Task: estimate the DFT-r2SCAN result for CsTeF6 (space group R-3m).
Answer: computed band gap 0.7 eV